DFT results

Ca6SnO8 (Fm-3m), oxygen monovacancy (V_O), reduced coordinates (0.22, 0, 0), position 24e; DD-RSH-CAM (remark: further charges may be stable); (2+/+) level relative to the valence band maximum: 3.63 eV; (2+/+) level's depth below the conduction band minimum: 2.90 eV; (+/0) level relative to the valence band maximum: 4.13 eV; (+/0) level's depth below the conduction band minimum: 2.40 eV
CoPSe (Pbca), Se vacancy; r2SCAN with HSE06 band edges; (2+/+) level relative to the valence band maximum: 0.51 eV; (2+/+) level's depth below the conduction band minimum: 0.96 eV; (+/0) level relative to the valence band maximum: 0.64 eV; (+/0) level's depth below the conduction band minimum: 0.83 eV
RhPSe (P2_13), bromine substitutional on selenium (Br_Se); r2SCAN with HSE06 band edges (remark: further charges may be stable); (+/0) level relative to the valence band maximum: 1.83 eV; (+/0) level's depth below the conduction band minimum: 0.02 eV
NaLuS2 (R-3m), nitrogen substitutional on sulfur (N_S); HSE06 hybrid DFT; (0/-) level relative to the valence band maximum: 0.75 eV; (0/-) level's depth below the conduction band minimum: 2.53 eV
4H-SiC (P63mc), F on C's site; r2SCAN meta-GGA; (3+/+) level relative to the valence band maximum: 0.71 eV; (+/0) level relative to the valence band maximum: 2.40 eV; (0/-) level relative to the valence band maximum: 2.59 eV
Ba2CaC6O6N6 (R-3), potassium substitutional on barium (K_Ba); HSE06 hybrid DFT (remark: further charges may be stable); (0/-) level relative to the valence band maximum: 0.61 eV; (0/-) level's depth below the conduction band minimum: 5.42 eV
cubic Y2O3 (Ia-3), silicon–vacancy defect pair (Si_Y–V_O); HSE06 hybrid DFT; (3+/2+) level relative to the valence band maximum: 3.37 eV; (3+/2+) level's depth below the conduction band minimum: 2.28 eV; (2+/+) level relative to the valence band maximum: 3.99 eV; (2+/+) level's depth below the conduction band minimum: 1.67 eV; (+/-) level relative to the valence band maximum: 4.54 eV; (+/-) level's depth below the conduction band minimum: 1.12 eV
hexagonal Li3P (P63/mmc), Er on Li's site, site 2b at 0 0 0.25; r2SCAN with HSE06 band edges (remark: further charges may be stable; 4f levels left out); (2+/+) level relative to the valence band maximum: 1.16 eV; (2+/+) level's depth below the conduction band minimum: 0.14 eV; (+/0) level relative to the valence band maximum: 1.27 eV; (+/0) level's depth below the conduction band minimum: 0.04 eV
Na3SbO3 (I-43m), sodium-on-antimony antisite defect (Na_Sb); HSE06 hybrid DFT; (0/-) level relative to the valence band maximum: 1.55 eV; (0/-) level's depth below the conduction band minimum: 2.53 eV; (-/2-) level relative to the valence band maximum: 2.00 eV; (-/2-) level's depth below the conduction band minimum: 2.09 eV
SrZn2As2 (P-3m1), lanthanum substitutional on strontium (La_Sr); HSE06 hybrid DFT; (+/0) level relative to the valence band maximum: 1.14 eV; (+/0) level's depth below the conduction band minimum: 0.00 eV
SrGeO3 (P-1), Ge vacancy, site 2i at 0.25 0.79 0.71; r2SCAN with HSE06 band edges; (3-/4-) level relative to the valence band maximum: 4.12 eV; (3-/4-) level's depth below the conduction band minimum: 1.13 eV
BiInTe2 (R3m), Sn on In's site; r2SCAN+rVV10 with HSE06 band edges (remark: The perfect crystal gains by a distortion that a defect or a carrier set off in another calculation, so it is probably unstable at 0 K, and these numbers are for the undistorted form); (0/-) level relative to the valence band maximum: 0.00 eV; (0/-) level's depth below the conduction band minimum: 0.15 eV